Computed values

Calculations on a magnesium-on-gallium substitution in Ga$_{2}$Te$_{3}$ in Cc, No. 9 (on the 4a site, fractional coordinates 0, 0.09, 0) with r²SCAN+rVV10 with HSE06 band edges yield a (0/-) CTL above the VBM of 0.03 eV and a (0/-) CTL below the CBM of 1.32 eV. With r2SCAN, we obtain for a (010) slab of Ba$_{9}$Nb$_{10}$O$_{30}$ in P-1, No. 2 (outermost layer O, subsurface NbO$_{2}$) a WF of 2.85 eV. With r²SCAN+U, we obtain for the (10-11) surface of 2H-AgCoO2 in P63/mmc (ending in half a plane of Co over O) a change in distance of the outermost Co atoms from the slab midplane on relaxation of -0.33 Å. Calculations on antisite zirconium on the tellurium sublattice in CaZr$_{2}$TeO$_{8}$ in Cmmm, No. 65 (at the defect's most favorable μ limit) with r²SCAN with HSE06 band edges (remark: further charges may be stable) yield a defect formation energy with E$_{F}$ halfway between the VBM and CBM of 1.93 eV. Calculations on a randomly mixed alloy of W(S$_{1-x}$Te$_{x}$)$_{2}$ (x = 0.3635) in R3m, No. 160 with r²SCAN+rVV10 yield a volume per atom of 21.6 Å^3/atom. Calculations on antisite barium on the palladium sublattice in BaPdTeO$_{6}$ in P312, No. 149 with r²SCAN with HSE06 band edges (remark: further charges may be stable) yield an emission linewidth at 300 K for electron capture by the -1 charge state of 0.55 eV. With HSE06, we obtain for a lithium-on-calcium substitution in CaP$_{4}$O$_{11}$ in Cmce, No. 64 (remark: further charges may be stable) a (0/-) CTL above the VBM of 1.16 eV and a (0/-) CTL below the CBM of 6.25 eV. Calculations on a lithium-on-zinc substitution in Ba$_{2}$ZnSi$_{2}$O$_{7}$ in C2/c, No. 15 with r²SCAN with HSE06 band edges (remark: further charges may be stable) yield a (0/-) CTL above the VBM of 1.53 eV and a (0/-) CTL below the CBM of 4.39 eV.